tetragonal (P42/nmc) ZrO2 with Ba on 6.25% of the cation sites and compensating vacancies on 3.12% of the O sites, clamped to the polar phase's (001) plane at -2% biaxial strain, in its own lowest orientation, one quasi-random Zr30Ba2O62 cell by r²SCAN+rVV10 (remark: this method missed its lab check; the tetragonal cell is distorted, and is tetragonal only on average) → energy difference from the polar Pca2_1 film, E − E_film(Pca2_1) -3.4 meV per formula unit
rupture of the silicon–oxygen bond of the low-k organosilicate model compound Si(CH3)2(OH)-OSi(OH)3 by the combined action of H3PO4 and H3O⁺ in an aqueous medium, associative route in 1 M pre-associated etchant with 3 extra explicit solvent waters by PBE0-D3(BJ)/SMD//B3LYP-D4 (remark: this method missed its lab check) → Gibbs free energy of association of the separated reactants into the reactant complex at 25 °C 8.5 kJ mol⁻¹, relative Gibbs energy of TS1 (Si-O formation, 25 °C, separated reactants taken as zero) 60.7 kJ mol⁻¹, Gibbs free energy of the intermediate (adduct) relative to the separated reactants at 25 °C 50.6 kJ mol⁻¹, Gibbs free energy of TS2 (Si–O bond cleavage with 2 H transfers) relative to the separated reactants at 25 °C 95.9 kJ mol⁻¹, Gibbs free energy change from the separated reactants to the product complex at 25 °C 10.4 kJ mol⁻¹
amorphous InGaO_x (In/Ga = 3/1), In atom (with a share of the trapped electrons; neighbours O at 2.07, 2.22 and 2.33 Å; nearest metal In at 3.06 Å; 4.11 Å from the defect) at interstitial H (charge -1; as a hydroxyl; nearest metals In at 2.3 Å, In at 2.4 Å, In at 2.7 Å, In at 2.9 Å and In at 2.9 Å) by r²SCAN (remark: not checked against measurements; a learned potential made the glass; metals trap two of the electrons, and in HSE06 such forms are almost never as stable as charge +1; without the cell's charged background, about 0.2 eV higher per unit of positive charge; with the core hole its sign may differ) → In 1s binding energy shift without final-state effects, relative to the In average in the defect-free film 0.41 eV, initial-state In 1s core-level binding energy shift relative to the same atom in the defect-free structure 0.23 eV
α-cristobalite SiO2(101) at a hydroxyl coverage of 4.9 nm⁻² (one OH per silanol Si), reaction Y-O-H* + AlMe3 → Y-O-AlMe2* + CH4 (next cycle's ligand exchange; following O-H* + YCp3 → O-Y(C5H5)2* + CpH and then O-Y(C5H5)2* + H2O → O-Y(C5H5)(OH)* + CpH and then O-Y(C5H5)(OH)* + H2O → O-Y(OH)2* + CpH; the grafted Y is bonded to three O and one OH of the surface), 1.63 nm² surface cell by transition-state theory on HSE06-D3(BJ)//r²SCAN+rVV10 (remark: r2SCAN+rVV10 missed its lab check on barriers; a surface group had already gained or lost an atom, unlike in the equation; the starting fragment isn't quite the equation's) → log10 surface reaction rate constant (s⁻¹, from the adsorbed state, 100 °C) -2.0, log10 surface reaction rate constant (s⁻¹, from the adsorbed state, 200 °C) 1.1, log10 surface reaction rate constant (s⁻¹, from the adsorbed state, 300 °C) 3.2, log10 surface reaction rate constant (s⁻¹, from the adsorbed state, 400 °C) 4.7
Al2O3 on As-terminated In0.5Ga0.5As(001), As atom (bonded to 1 Ga at 2.48 Å, 1 In at 2.69 Å and 1 Al at 2.73 Å; 2.3 Å from the defect's centre; 0.8 Å into the In0.5Ga0.5As from the interface) at an As dangling bond (backed by one Al, one Ga and one In) with added OH (charge -1; spin moment 1 μB; 0.1 Å into the In0.5Ga0.5As from the interface) in a stack by PBEsol ΔSCF on HSE06 geometries (remark: atoms' shifts narrowly missed their lab check; one small model of the interface; the alloy is an ordered stand-in; the passivant doesn't stay bonded at the defect; the defect has rebonded away from its first site) → ΔE_B^initial(As 3d) vs. the same atom without the defect -0.36 eV, final-state (screening) contribution to the As 3d binding energy shift relative to the same atom in the defect-free structure -0.58 eV
O vacancy near the interface of HfO2/SiO2 on Si(001) (model 2), 0.5 Å into the amorphous SiO2 from interface 1, the upper (001) face of Si against SiO2, total charge 0, reaction: Si-Si + H2O → Si-OH + H-Si by HSE (remark: one path at one site in one model; the bonds that change differ from those named; not checked against measurements) → IS energy referenced to the separated reactants, neutral site and gas-phase H2O -0.23 eV, energy of the transition state with respect to the neutral site plus free H2O 2.34 eV, energy of the final state with respect to the neutral site plus free H2O -0.06 eV
rearranged form of amorphous Al2O3 with F, then modified (O replaced by 2 F: 0.9 per nm²), recoil ejection of AlF from the surface, Al at z_top − 3.95 Å (z_top = highest atom), AlF kicked as one unit along the outward normal with its shared ligands, bonded to the surface via 3 Al-O, 1 Al-F and 1 F-Al, A = 1.11 nm², T = 0 K by HSE06 on r²SCAN geometries (remark: not checked against measurements; a learned potential made the glass) → E_removal (neutral AlF to infinite separation, unrelaxed) 14.02 eV
tetragonal SrTiO3, Tc(Ti), charge 0, spin 3/2, about C1 symmetry, nucleus: O with 1 Tc at 1.97 Å, 1 Ti at 1.99 Å and 3 Sr at 2.65 to 2.77 Å, 1.97 Å from the atom with the most spin by HSE (remark: some of the distortion may be the host's own) → p-orbital spin population in the atom's PAW sphere 0.063 electrons
wurtzite AlN (P63mc), Hf on Al's site next to a vacancy of N, charge +1, spin 1/2, about Cs symmetry, nucleus: Al with 3 N at 1.86 to 1.89 Å, 2.98 Å from the atom with the most spin by PBEsol on HSE06 geometries → quadrupole coupling constant C_Q(²⁷Al) 13.6 MHz, net spin within the atom's Voronoi cell 0.046 electrons
amorphous oxide with a metal composition of In:Ga:Zn = 1:1:2, Zn atom (bonded to 4 O; 3.38 Å from the defect) at an O vacancy holding one H (charge +1; as H on metal; the missing O was bonded to 1 Ga and 2 Zn; nearest metals Ga at 1.9 Å, Zn at 1.9 Å, Zn at 2.5 Å, Ga at 3.3 Å and Zn at 3.4 Å) by r²SCAN (remark: not checked against measurements; a learned potential made the glass; without the cell's charged background, about 0.2 eV higher per unit of positive charge; with the core hole its sign may differ) → Zn 1s binding energy shift without final-state effects, relative to the Zn average in the defect-free film 0.03 eV, initial-state Zn 1s core-level binding energy shift relative to the same atom in the defect-free structure 0.07 eV
the aqueous cleavage of the Si-O bond of Si(CH3)2(OH)-OH (a cluster model of a low-k organosilicate) by acid hydrolysis with H3O⁺, 3 further explicit waters, etchant at 1 mol/L, associative path by r²SCAN-D4/SMD//B3LYP-D4 (remark: this method missed its lab check; probably too high, as the hydronium must stay beside the bond) → Gibbs free energy of activation ΔG‡ at 25 °C for the greatest climb from the reactants or any previously reached minimum 75.0 kJ mol⁻¹, log10 of the per-bond transition state theory rate in s⁻¹ at 25 °C in 1 M etchant -0.3
cubic BAs (F-43m, no. 216), Sb(B), most stable geometry for each charge state by HSE (remark: not checked against measurements) → (+/0) defect level above the top of the valence band 1.32 eV, pressure derivative of the (+1/0) level position above the valence-band maximum -3 meV/GPa, pressure coefficient of the (+1/0) transition level relative to the conduction band, as depth below the CBM -4 meV/GPa
GaEt3 adsorbed on fluorinated β-Ga2O3(010), with 2.9 terminal F and 8.7 bridging F per nm², coverage 0.73 per nm², reacted: split into GaC4H10 (on F) and C2H5 (on Ga), 1 Ga-C bond opened by RPBE-D3//r²SCAN+rVV10 (remark: not checked against measurements; the surface is metastable, as it has a lower form; other products may be lower) → E_ads for reactive adsorption from the gas phase (negative if exothermic) -2.48 eV
wurtzite ZnO with Al on 8.33% of the cation sites and compensating vacancies on 4.17% of the cation sites, stress-free, one quasi-random Zn42Al4O48 cell, lowest unconstrained path found for polarization reversal in 48 formula units by r²SCAN (remark: not checked against measurements) → activation barrier for ferroelectric switching 44.3 meV per formula unit
4H-SiC, (F(i)–P(Si)) defect complex, 4H polytype, silicon k site, +1 charge state, spin-1/2, approximate point group C1 by DD-PBE0 on HSE06 geometries (remark: this charge is never the stable one) → spin population summed over all C atoms 0.82 electrons, spin population summed over all F atoms 0.09 electrons, spin population summed over all P atoms 0.01 electrons, spin population summed over all Si atoms 0.07 electrons
a single Zn adatom on bare NiAl(110) by transition-state theory on rev-vdW-DF2 with r²SCAN+rVV10's prefactor (remark: the same calculation in r2SCAN+rVV10 missed its lab check on barriers) → per-path rate constant for hopping in the direction with the second-lowest barrier at 25 °C 110000 s⁻¹, per-path rate constant for hopping in the direction with the second-lowest barrier at 100 °C 3.3e+06 s⁻¹, per-path rate constant for hopping in the direction with the second-lowest barrier at 250 °C 1.7e+08 s⁻¹, per-path rate constant for hopping in the direction with the second-lowest barrier at 400 °C 1.5e+09 s⁻¹
amorphous GaZnO_x (Ga/Zn = 2/1), hydroxyl's O at interstitial H (charge -1; with two electrons trapped on metals) by r²SCAN ΔSCF (remark: a learned potential made the glass; some sites may ionize in a larger cell; some sites aren't minima in HSE06; most sites include a lasting rearrangement of the glass) → 1-standard-deviation spread of the O 1s XPS chemical shift over 34 sites 0.50 eV
Mg3CdTe4 (P-43m, no. 215), Ag(i), ordered alloy, elemental reference states for all atomic chemical potentials by HSE (remark: a lower state may be missing; the guest may have taken a host atom's site; not checked against measurements) → formation energy (charge -1, Fermi level at VBM) 4.28 eV
product complex of the gas-phase protolysis Ni(CH2CHCH2)Cp + CH3C(O)OH → Ni(CH3C(O)O)Cp + CH3CHCH2, singlet state by PBE0-D3(BJ)//ωB97X-D3(BJ) (remark: not checked against measurements) → 298 K enthalpy referenced to the isolated reactants -44.3 kJ mol⁻¹
hydroxylated monoclinic HfO2(-111), with 2.3 terminal OH, 2.3 bridging OH and 2.3 H2O per nm², O atom (bonded to C, and to Hf of the surface) of intact adsorbed acetic acid, coverage 0.76 per nm² by r²SCAN+rVV10 (remark: at best metastable, as a reacted form is lower) → O–C bond length 1.25 angstrom, d(O–Hf_surf) 2.26 angstrom, Δz above the uppermost heavy atom of the adsorbate-free surface 0.3 angstrom
amorphous InGaO_x (In/Ga = 1/5), O atom (bonded to 1 In and 2 Ga; 3.74 Å from the defect) at an O vacancy holding two H (charge 0; as two H on metals; the missing O was bonded to 1 In and 2 Ga; nearest metals Ga at 1.6 Å, Ga at 2.1 Å, In at 2.4 Å, Ga at 3.2 Å and Ga at 3.6 Å) by HSE06 on r²SCAN geometries (remark: such values missed their lab check; a learned potential made the glass) → C_Q(¹⁷O) 5.93 MHz
amorphous oxide with a metal composition of In:Ga:Zn = 3:1:1, In atom (with a share of the trapped electrons; neighbours O at 2.15, 2.17, 2.20, 2.21 and 2.39 Å; nearest metal In at 2.87 Å; 6.51 Å from the defect) at interstitial H (charge -1; as a hydroxyl; nearest metals Ga at 2.4 Å, Ga at 2.4 Å, In at 3.0 Å, In at 3.0 Å and Zn at 3.3 Å) by r²SCAN ΔSCF (remark: not checked against measurements; a learned potential made the glass; metals trap two of the electrons, and in HSE06 such forms are almost never as stable as charge +1; includes a lasting rearrangement of the glass; without the cell's charged background, about 0.2 eV higher per unit of positive charge) → ΔBE(In 3d) relative to the In mean in the defect-free film -0.32 eV
CH3CHI on Ir(111) with 2.9 preadsorbed PF3 per nm², 1.03 nm² surface supercell by r²SCAN+rVV10//rev-vdW-DF2 (remark: the same calculation in rev-vdW-DF2 missed its lab check on clean surfaces; an adsorbed state may be short-lived) → formation energy relative to CH4(g), HI(g) and H2(g) 0.63 eV
subsurface interstitial H under the Pt(111) surface, 2.1 H atoms/nm², most stable site 2.15 to 4.3 Å deep by BEEF-vdW on rescaled rev-vdW-DF2 geometries → dissociative absorption energy of gaseous H2 per H atom (negative for exothermic uptake) 0.73 eV
Ti5Si3 (P63/mcm, no. 193), V_Si–B complex, 9 Ti around B, vacancy creation plus B insertion, α-boron and elemental Si reservoirs by RPBE on rescaled r²SCAN geometries (remark: not checked against measurements) → solution energy without ZPE correction 1.21 eV
F on O's site in amorphous In-Zn oxide (In:Zn = 1:3), at an O site originally bonded to Zn at 1.93 Å, Zn at 2.02 Å, Zn at 2.03 Å, In at 2.11 Å, Fermi level at the conduction band minimum, against ½F2 and ½O2 by HISS (remark: a learned potential made the glass; not checked against measurements; one site in one model) → formation energy in charge state +1 -0.23 eV
clean Ru(0001), band of the Al-C stretch of CH3 bonded to Al (one mode per cell) at the reacting site after the step AlMe2(OiPr) → AlMe(OiPr)* + Me*, 1.0 nm² supercell by r²SCAN+rVV10 (remark: such values missed their lab check in r2SCAN+rVV10; the product may have lower forms) → band position (harmonic approximation) 648 cm⁻¹, harmonic vibrational frequency upon H-to-D isotopic substitution 608 cm⁻¹
an extra Ca atom in amorphous Zn2SiO4, charge +2, Fermi level at mid-gap, mean over cells' lowest sites by r²SCAN (remark: not checked against measurements; a learned potential made the glass) → solution energy relative to bulk Ca -5.40 eV, solution energy (atomic Ca reference) -7.50 eV
amorphous oxide with a metal composition of In:Ga:Zn = 5:1:6, Zn atom (bonded to 4 O; 3.00 Å from the defect) at interstitial H (charge -1; as a hydroxyl; nearest metals Zn at 2.5 Å, Zn at 2.6 Å, Ga at 2.6 Å, Zn at 2.7 Å and Zn at 3.0 Å) by HSE06 on r²SCAN geometries (remark: such values missed their lab check; a learned potential made the glass; it may ionize in a larger cell; metals trap two of the electrons, and in HSE06 such forms are almost never as stable as charge +1; includes a lasting rearrangement of the glass) → QCC C_Q for Zn-67 21.6 MHz
Ni_3 cluster supported on bare rutile TiO2(110), most favorable adsorption geometry found, cluster unreacted with the surface by rev-vdW-DF2 (remark: the same calculation in r2SCAN+rVV10 missed its lab check; depends on the slab's thickness) → binding energy per atom relative to isolated adatoms (positive = bound) 0.36 eV, single-atom removal energy, referenced to an isolated adatom on the surface 0.79 eV, E_form per atom (vs. bulk metal) 1.76 eV
diamond-cubic Ge, (V(Ge)–P(Ge)) defect complex, spin state with total moment 1 μB for defect charge 0 and 0 μB for defect charge -1 by HISS (remark: the spin is unsure; a lower electronic state was found; other motions may carry the capture; such barriers missed their lab check, and real ones can be far lower) → electron capture barrier from Marcus theory (initial charge state 0) 0.22 eV
bare In0.5Ga0.5As(110), etch step *Ga + *AsH2 + HF(g) → *Ga-F + AsH3(g) (HF turning AsH2 into AsH3, with its F going to Ga; once the site has reacted with 2 HF), 1.46 nm² cell by r²SCAN+rVV10 (remark: not checked against measurements; the alloy is an ordered stand-in) → adsorption energy ΔE_ads of the unreacted species (more negative = more strongly bound) -0.55 eV, ΔE (separated reactants → separated products) 0.68 eV, final-state energy relative to the separated reactants (products still adsorbed) -0.21 eV